Relaxed structures from a DFT study of Bi on Au's site at the 1/2⟨110⟩ 60° dislocation in Au (Fm-3m)

They can include metastable forms and reference structures, such as a clean host or a free molecule. Learned potentials proposed many of the starting structures, and made any amorphous part.

The defect in the dipole's cell (Au629Bi), relaxed in PBEsol with the first 423 atoms held:
630
Lattice="43.9403 0 -0.7218 1.2405 28.2963 0.7132 0 0 8.6613" pbc="T T T"
Au 20.598 1.246 -0.286
Au 22.343 3.484 -0.265
Au 42.462 10.467 -0.264
Au 44.093 12.923 -0.321
Au 29.203 5.614 -0.243
Au 34.266 5.583 -0.192
Au 24.117 5.735 -0.234
Au 30.933 7.942 -0.177
Au 25.957 8.037 -0.189
Au 40.888 8.031 -0.162
Au 37.557 10.347 -0.157
Au 39.202 12.779 -0.186
Au 41.219 1.049 -0.068
Au 39.33 5.637 -0.109
Au 35.922 7.942 -0.146
Au 32.637 10.303 -0.128
Au 27.719 10.375 -0.126
Au 42.842 3.41 -0.025
Au 24.541 12.894 -0.036
Au 21.354 15.452 0.074
Au 19.93 20.302 0.224
Au 3.418 10.666 0.269
Au 1.867 8.208 0.388
Au 1.799 15.387 0.369
Au 20.11 27.293 0.397
Au 0.494 5.775 0.713
Au 44.384 24.811 0.692
Au 2.457 1.239 0.805
Au 4.097 3.591 0.917
Au 7.662 1.351 1.085
Au 18.012 1.334 1.193
Au 12.848 1.4 1.218
Au 19.751 3.582 1.217
Au 31.735 5.588 1.218
Au 26.666 5.664 1.198
Au 21.545 5.822 1.233
Au 5.761 5.899 1.224
Au 43.357 8.107 1.224
Au 40.011 10.398 1.245
Au 41.647 12.837 1.196
Au 43.294 15.285 1.17
Au 9.334 3.659 1.262
Au 14.542 3.7 1.284
Au 36.798 5.597 1.295
Au 16.305 5.97 1.303
Au 33.429 7.931 1.283
Au 28.44 7.978 1.257
Au 38.409 7.977 1.301
Au 23.492 8.119 1.263
Au 18.646 8.322 1.307
Au 30.175 10.324 1.317
Au 35.1 10.313 1.308
Au 25.274 10.454 1.323
Au 43.805 1.14 1.448
Au 40.27 3.332 1.357
Au 41.872 5.698 1.374
Au 11.007 5.981 1.366
Au 9.122 8.33 1.445
Au 13.89 8.419 1.369
Au 20.42 10.669 1.357
Au 15.572 10.831 1.417
Au 22.11 13.006 1.426
Au 10.721 10.801 1.496
Au 12.356 13.234 1.533
Au 17.24 13.196 1.471
Au 18.917 15.545 1.533
Au 4.005 22.616 1.545
Au 2.067 27.171 1.468
Au 5.866 10.718 1.619
Au 7.485 13.149 1.627
Au 9.132 15.587 1.625
Au 14.023 15.634 1.564
Au 20.619 17.889 1.6
Au 10.79 18.008 1.618
Au 15.715 18.008 1.606
Au 7.477 20.34 1.625
Au 12.456 20.394 1.639
Au 9.081 22.722 1.625
Au 5.604 24.982 1.56
Au 7.237 27.334 1.633
Au 4.296 8.295 1.67
Au 4.246 15.476 1.737
Au 5.88 17.917 1.686
Au 2.531 20.204 1.712
Au 17.445 20.357 1.665
Au 14.144 22.739 1.703
Au 19.211 22.674 1.725
Au 10.732 25.063 1.705
Au 0.971 10.565 1.813
Au 2.598 13.026 1.765
Au 0.98 17.745 1.847
Au 20.953 24.951 1.775
Au 15.841 25.058 1.786
Au 12.407 27.382 1.825
Au 17.54 27.356 1.858
Au 43.414 27.073 2.108
Au 1.488 3.501 2.22
Au 3.093 5.848 2.314
Au 5.052 1.319 2.366
Au 20.598 1.246 2.601
Au 10.262 1.38 2.627
Au 22.343 3.484 2.622
Au 6.723 3.623 2.591
Au 29.203 5.614 2.644
Au 42.462 10.467 2.623
Au 44.093 12.923 2.566
Au 44.024 20.101 2.555
Au 15.429 1.388 2.66
Au 11.938 3.695 2.737
Au 17.148 3.66 2.698
Au 34.266 5.583 2.695
Au 24.117 5.735 2.653
Au 18.942 5.908 2.709
Au 30.933 7.942 2.711
Au 35.922 7.942 2.741
Au 25.957 8.037 2.698
Au 40.888 8.031 2.725
Au 21.054 8.219 2.725
Au 37.557 10.347 2.73
Au 39.202 12.779 2.701
Au 41.219 1.049 2.819
Au 39.33 5.637 2.779
Au 8.383 5.939 2.796
Au 13.651 5.997 2.784
Au 11.514 8.386 2.846
Au 16.263 8.397 2.781
Au 32.637 10.303 2.759
Au 27.719 10.375 2.761
Au 22.843 10.556 2.78
Au 17.998 10.77 2.828
Au 42.842 3.41 2.863
Au 13.146 10.839 2.897
Au 24.541 12.894 2.851
Au 19.678 13.114 2.891
Au 14.798 13.238 2.943
Au 1.439 22.538 2.922
Au 3.031 24.902 2.941
Au 6.713 8.3 2.967
Au 8.297 10.752 2.992
Au 9.92 13.196 3.019
Au 21.354 15.452 2.961
Au 11.576 15.624 3.033
Au 16.472 15.608 2.99
Au 18.173 17.963 3.049
Au 6.548 22.679 3.028
Au 4.653 27.264 2.984
Au 5.044 13.1 3.134
Au 6.69 15.538 3.118
Au 8.333 17.971 3.086
Au 13.252 18.023 3.052
Au 4.998 20.283 3.091
Au 19.93 20.302 3.111
Au 9.963 20.378 3.069
Au 14.952 20.387 3.098
Au 11.613 22.74 3.112
Au 8.168 25.039 3.072
Au 3.418 10.666 3.156
Au 3.428 17.845 3.199
Au 16.676 22.719 3.165
Au 18.393 25.019 3.232
Au 13.289 25.069 3.204
Au 9.827 27.364 3.191
Au 1.867 8.208 3.275
Au 1.799 15.387 3.256
Au 20.11 27.293 3.284
Au 14.975 27.384 3.3
Au 0.494 5.775 3.6
Au 44.384 24.811 3.579
Au 2.457 1.239 3.692
Au 4.097 3.591 3.804
Au 7.662 1.351 3.972
Au 18.012 1.334 4.08
Au 12.848 1.4 4.105
Au 19.751 3.582 4.104
Au 9.334 3.659 4.149
Au 31.735 5.588 4.105
Au 26.666 5.664 4.085
Au 21.545 5.822 4.12
Au 5.761 5.899 4.111
Au 28.44 7.978 4.144
Au 43.357 8.107 4.111
Au 40.011 10.398 4.132
Au 41.647 12.837 4.083
Au 43.294 15.285 4.057
Au 40.27 3.332 4.244
Au 14.542 3.7 4.171
Au 36.798 5.597 4.182
Au 16.305 5.97 4.191
Au 33.429 7.931 4.17
Au 38.409 7.977 4.188
Au 23.492 8.119 4.15
Au 18.646 8.322 4.194
Au 30.175 10.324 4.204
Au 35.1 10.313 4.195
Au 25.274 10.454 4.21
Au 20.42 10.669 4.245
Au 43.805 1.14 4.335
Au 41.872 5.698 4.261
Au 11.007 5.981 4.253
Au 9.122 8.33 4.332
Au 13.89 8.419 4.257
Au 15.572 10.831 4.304
Au 22.11 13.006 4.313
Au 10.721 10.801 4.383
Au 12.356 13.234 4.42
Au 17.24 13.196 4.358
Au 18.917 15.545 4.42
Au 4.005 22.616 4.433
Au 5.604 24.982 4.447
Au 2.067 27.171 4.355
Au 5.866 10.718 4.506
Au 7.485 13.149 4.514
Au 9.132 15.587 4.512
Au 14.023 15.634 4.451
Au 20.619 17.889 4.487
Au 10.79 18.008 4.505
Au 15.715 18.008 4.493
Au 7.477 20.34 4.512
Au 12.456 20.394 4.526
Au 9.081 22.722 4.512
Au 7.237 27.334 4.52
Au 4.296 8.295 4.557
Au 4.246 15.476 4.624
Au 5.88 17.917 4.573
Au 2.531 20.204 4.599
Au 17.445 20.357 4.552
Au 14.144 22.739 4.59
Au 19.211 22.674 4.612
Au 10.732 25.063 4.592
Au 0.971 10.565 4.7
Au 2.598 13.026 4.652
Au 0.98 17.745 4.734
Au 20.953 24.951 4.662
Au 15.841 25.058 4.673
Au 12.407 27.382 4.712
Au 17.54 27.356 4.746
Au 43.414 27.073 4.996
Au 1.488 3.501 5.107
Au 3.093 5.848 5.201
Au 5.052 1.319 5.253
Au 44.024 20.101 5.442
Au 20.598 1.246 5.488
Au 10.262 1.38 5.514
Au 15.429 1.388 5.547
Au 22.343 3.484 5.51
Au 6.723 3.623 5.478
Au 29.203 5.614 5.531
Au 24.117 5.735 5.54
Au 42.462 10.467 5.51
Au 44.093 12.923 5.453
Au 11.938 3.695 5.624
Au 17.148 3.66 5.586
Au 34.266 5.583 5.582
Au 18.942 5.908 5.596
Au 30.933 7.942 5.598
Au 35.922 7.942 5.628
Au 25.957 8.037 5.586
Au 40.888 8.031 5.612
Au 21.054 8.219 5.612
Au 32.637 10.303 5.647
Au 37.557 10.347 5.617
Au 27.719 10.375 5.648
Au 39.202 12.779 5.588
Au 41.219 1.049 5.706
Au 39.33 5.637 5.666
Au 8.383 5.94 5.683
Au 13.651 5.997 5.671
Au 11.514 8.386 5.733
Au 16.263 8.397 5.668
Au 22.843 10.556 5.667
Au 17.998 10.77 5.715
Au 24.541 12.894 5.738
Au 42.842 3.41 5.75
Au 13.145 10.839 5.784
Au 19.678 13.114 5.778
Au 14.798 13.238 5.83
Au 21.354 15.452 5.848
Au 1.439 22.538 5.809
Au 3.031 24.902 5.828
Au 6.713 8.3 5.855
Au 8.297 10.752 5.879
Au 9.92 13.196 5.906
Au 11.576 15.624 5.92
Au 16.472 15.608 5.877
Au 13.252 18.023 5.939
Au 18.173 17.963 5.936
Au 6.548 22.679 5.916
Au 4.653 27.264 5.871
Au 3.418 10.666 6.043
Au 5.044 13.1 6.021
Au 6.69 15.538 6.005
Au 8.333 17.971 5.973
Au 4.998 20.283 5.978
Au 19.93 20.302 5.998
Au 9.963 20.378 5.956
Au 14.952 20.387 5.985
Au 11.613 22.74 5.999
Au 8.168 25.039 5.959
Au 1.799 15.387 6.143
Au 3.428 17.845 6.086
Au 16.676 22.719 6.052
Au 18.393 25.019 6.119
Au 13.289 25.069 6.091
Au 9.827 27.364 6.078
Au 1.867 8.208 6.162
Au 20.11 27.293 6.171
Au 14.975 27.384 6.187
Au 0.494 5.775 6.487
Au 44.384 24.811 6.466
Au 2.457 1.239 6.579
Au 4.097 3.591 6.692
Au 7.662 1.351 6.859
Au 43.294 15.285 6.944
Au 18.012 1.334 6.968
Au 12.848 1.4 6.992
Au 19.751 3.582 6.991
Au 9.334 3.659 7.037
Au 31.735 5.588 6.992
Au 26.666 5.664 6.973
Au 21.545 5.822 7.007
Au 5.761 5.899 6.998
Au 28.44 7.978 7.031
Au 23.492 8.119 7.038
Au 43.357 8.107 6.999
Au 40.011 10.398 7.019
Au 41.647 12.837 6.971
Au 40.27 3.332 7.131
Au 14.542 3.7 7.058
Au 36.798 5.597 7.069
Au 41.872 5.698 7.149
Au 11.007 5.981 7.14
Au 16.305 5.97 7.078
Au 33.429 7.931 7.057
Au 38.409 7.977 7.075
Au 18.646 8.322 7.081
Au 13.89 8.419 7.144
Au 30.175 10.324 7.091
Au 35.1 10.313 7.083
Au 25.274 10.454 7.098
Au 20.42 10.669 7.131
Au 43.805 1.14 7.223
Au 9.122 8.33 7.219
Au 15.572 10.831 7.191
Au 22.11 13.006 7.2
Au 17.24 13.196 7.245
Au 2.067 27.171 7.242
Au 10.721 10.801 7.27
Au 12.356 13.234 7.307
Au 18.917 15.545 7.307
Au 14.023 15.634 7.338
Au 4.005 22.616 7.32
Au 5.604 24.982 7.334
Au 4.296 8.295 7.444
Au 5.866 10.718 7.393
Au 7.485 13.149 7.402
Au 9.132 15.587 7.399
Au 20.619 17.889 7.374
Au 10.79 18.008 7.392
Au 15.715 18.008 7.38
Au 7.477 20.34 7.399
Au 12.456 20.394 7.413
Au 17.445 20.357 7.439
Au 9.081 22.722 7.399
Au 7.237 27.334 7.407
Au 2.598 13.026 7.539
Au 4.246 15.476 7.511
Au 5.88 17.917 7.461
Au 2.531 20.204 7.486
Au 14.144 22.739 7.477
Au 19.211 22.674 7.499
Au 20.953 24.951 7.549
Au 10.732 25.063 7.479
Au 0.971 10.565 7.586
Au 0.98 17.745 7.621
Au 15.841 25.058 7.56
Au 12.407 27.382 7.599
Au 17.54 27.356 7.633
Au 43.414 27.073 7.883
Au 1.488 3.502 7.994
Au 5.052 1.319 8.14
Au 3.093 5.848 8.088
Au 44.024 20.101 8.33
Au 10.262 1.38 8.401
Au 15.429 1.388 8.434
Au 6.723 3.623 8.365
Au 11.938 3.695 8.511
Au 17.148 3.66 8.472
Au 18.942 5.908 8.483
Au 21.054 8.219 8.499
Au 8.383 5.939 8.569
Au 13.651 5.997 8.558
Au 11.514 8.386 8.62
Au 16.263 8.397 8.555
Au 22.843 10.556 8.554
Au 17.998 10.77 8.602
Au 6.713 8.3 8.741
Au 13.146 10.839 8.671
Au 19.678 13.114 8.665
Au 14.798 13.238 8.717
Au 1.439 22.538 8.695
Au 3.031 24.902 8.715
Au 8.297 10.752 8.766
Au 9.92 13.196 8.793
Au 11.576 15.624 8.807
Au 16.472 15.608 8.764
Au 13.252 18.023 8.826
Au 18.173 17.963 8.823
Au 9.963 20.378 8.843
Au 6.548 22.679 8.802
Au 8.168 25.039 8.846
Au 4.653 27.264 8.757
Au 5.044 13.1 8.908
Au 6.69 15.538 8.892
Au 8.333 17.971 8.86
Au 4.998 20.283 8.865
Au 14.952 20.387 8.872
Au 11.613 22.74 8.886
Au 16.676 22.719 8.939
Au 3.428 17.845 8.973
Au 18.393 25.019 9.006
Au 13.289 25.069 8.977
Au 9.827 27.364 8.965
Au 14.975 27.384 9.074
Au 30.906 0.939 -0.37
Au 25.758 1.062 -0.354
Au 36.057 0.976 -0.265
Au 27.487 3.324 -0.307
Au 32.59 3.253 -0.278
Au 37.707 3.29 -0.154
Au 40.85 15.211 -0.202
Au 42.476 17.644 -0.222
Au 29.416 12.722 -0.065
Au 34.32 12.688 -0.105
Au 35.978 15.119 -0.091
Au 37.602 17.562 -0.068
Au 31.092 15.07 -0.016
Au 26.213 15.232 0.035
Au 32.762 17.432 0.026
Au 39.199 20.003 -0.049
Au 27.898 17.574 0.096
Au 23.054 17.786 0.143
Au 29.65 19.933 0.142
Au 34.404 19.908 0.068
Au 37.588 22.386 0.137
Au 24.84 20.121 0.199
Bi 32.297 22.326 0.158
Au 26.853 22.436 0.224
Au 28.681 24.692 0.241
Au 34.059 24.667 0.188
Au 21.745 22.602 0.272
Au 23.514 24.866 0.307
Au 30.43 26.963 0.275
Au 35.655 26.974 0.306
Au 25.26 27.112 0.332
Au 39.192 24.715 0.35
Au 42.78 22.471 0.575
Au 40.829 27.017 0.551
Au 33.465 0.932 1.105
Au 28.333 0.993 1.069
Au 23.179 1.151 1.121
Au 30.044 3.272 1.142
Au 35.141 3.259 1.218
Au 24.919 3.397 1.151
Au 38.636 0.999 1.289
Au 36.763 12.731 1.304
Au 38.411 15.166 1.302
Au 40.033 17.592 1.309
Au 41.604 20.019 1.263
Au 31.867 12.682 1.362
Au 26.973 12.795 1.393
Au 33.542 15.061 1.394
Au 35.184 17.508 1.431
Au 28.647 15.135 1.455
Au 23.784 15.341 1.5
Au 30.317 17.469 1.507
Au 36.795 19.984 1.472
Au 25.479 17.678 1.566
Au 32.014 19.787 1.58
Au 27.257 20.026 1.618
Au 29.427 22.371 1.649
Au 35.027 22.351 1.567
Au 22.396 20.216 1.659
Au 40.147 22.42 1.719
Au 24.29 22.518 1.694
Au 31.246 24.666 1.691
Au 36.604 24.69 1.689
Au 26.087 24.776 1.716
Au 33.02 26.903 1.705
Au 27.842 27.026 1.74
Au 22.681 27.207 1.811
Au 38.227 26.991 1.857
Au 41.778 24.739 1.988
Au 30.903 0.934 2.517
Au 25.756 1.065 2.531
Au 36.03 0.949 2.625
Au 27.484 3.328 2.578
Au 32.59 3.251 2.609
Au 37.7 3.28 2.736
Au 40.85 15.211 2.685
Au 42.476 17.644 2.664
Au 29.416 12.722 2.823
Au 34.321 12.687 2.782
Au 35.979 15.12 2.798
Au 37.605 17.564 2.82
Au 39.191 20.01 2.842
Au 31.091 15.07 2.873
Au 26.214 15.233 2.922
Au 32.767 17.422 2.923
Au 34.395 19.947 2.947
Au 27.9 17.576 2.984
Au 23.054 17.786 3.031
Au 29.644 19.943 3.034
Au 37.546 22.385 3.039
Au 24.839 20.121 3.086
Au 32.092 22.305 3.086
Au 26.843 22.435 3.114
Au 33.885 24.581 3.061
Au 28.654 24.702 3.137
Au 21.744 22.601 3.158
Au 39.162 24.707 3.244
Au 23.51 24.865 3.193
Au 35.583 26.915 3.194
Au 30.412 26.975 3.172
Au 25.257 27.113 3.217
Au 40.813 27.011 3.44
Au 42.779 22.47 3.46
Au 33.455 0.922 3.99
Au 28.324 1.005 3.957
Au 23.179 1.151 4.008
Au 30.043 3.272 4.028
Au 24.919 3.396 4.039
Au 35.137 3.254 4.104
Au 41.604 20.017 4.147
Au 38.619 0.985 4.173
Au 36.763 12.731 4.192
Au 38.412 15.167 4.189
Au 40.034 17.592 4.195
Au 31.867 12.682 4.25
Au 26.974 12.797 4.279
Au 28.648 15.142 4.342
Au 33.546 15.055 4.283
Au 35.186 17.528 4.313
Au 23.784 15.34 4.387
Au 30.323 17.489 4.393
Au 32.028 19.847 4.436
Au 36.778 20 4.361
Au 34.84 22.337 4.434
Au 25.479 17.678 4.453
Au 27.255 20.026 4.505
Au 22.395 20.215 4.547
Au 29.444 22.374 4.525
Au 31.26 24.639 4.546
Au 40.146 22.418 4.599
Au 24.283 22.516 4.582
Au 36.509 24.642 4.566
Au 26.073 24.777 4.605
Au 33.005 26.894 4.598
Au 27.828 27.034 4.629
Au 38.182 26.959 4.74
Au 22.681 27.206 4.698
Au 41.782 24.737 4.87
Au 30.9 0.935 5.404
Au 25.756 1.063 5.423
Au 36.025 0.945 5.507
Au 27.485 3.326 5.469
Au 32.587 3.251 5.494
Au 37.698 3.279 5.619
Au 40.85 15.21 5.572
Au 42.476 17.644 5.551
Au 29.415 12.723 5.709
Au 34.321 12.687 5.671
Au 35.979 15.123 5.681
Au 37.604 17.566 5.705
Au 39.192 20.007 5.723
Au 31.091 15.075 5.756
Au 26.215 15.232 5.809
Au 32.766 17.43 5.788
Au 27.9 17.577 5.869
Au 23.054 17.786 5.918
Au 29.643 19.944 5.916
Au 34.398 19.945 5.852
Au 32.118 22.296 5.879
Au 37.558 22.383 5.898
Au 24.839 20.121 5.974
Au 26.842 22.435 5.993
Au 21.745 22.601 6.047
Au 33.882 24.576 5.974
Au 28.652 24.704 6.008
Au 30.409 26.978 6.038
Au 39.181 24.704 6.118
Au 23.511 24.865 6.083
Au 35.577 26.91 6.082
Au 25.257 27.112 6.108
Au 42.782 22.47 6.346
Au 40.823 27.012 6.32
Au 28.332 0.992 6.846
Au 33.456 0.932 6.874
Au 23.179 1.151 6.896
Au 30.043 3.273 6.916
Au 24.92 3.397 6.926
Au 35.137 3.258 6.988
Au 41.605 20.015 7.034
Au 38.638 0.998 7.057
Au 31.867 12.684 7.136
Au 36.763 12.732 7.078
Au 38.411 15.167 7.076
Au 40.032 17.591 7.082
Au 26.974 12.795 7.166
Au 28.645 15.136 7.229
Au 33.542 15.064 7.168
Au 35.183 17.51 7.197
Au 36.796 19.984 7.247
Au 23.785 15.341 7.274
Au 30.317 17.473 7.28
Au 25.48 17.679 7.34
Au 32.021 19.793 7.289
Au 35.017 22.344 7.302
Au 27.258 20.028 7.393
Au 22.396 20.216 7.434
Au 29.429 22.372 7.396
Au 31.246 24.665 7.4
Au 36.611 24.681 7.442
Au 40.16 22.419 7.488
Au 24.291 22.518 7.471
Au 26.087 24.776 7.494
Au 33.012 26.901 7.487
Au 27.842 27.025 7.52
Au 38.233 26.988 7.621
Au 22.682 27.206 7.586
Au 41.787 24.739 7.759
